1. NaCo2RuO6 (space group No. 148): r2SCAN+rVV10 calculated least direct gap 0.66 eV
2. CsCuF6 (space group No. 148): r²SCAN calculated least direct gap 1.36 eV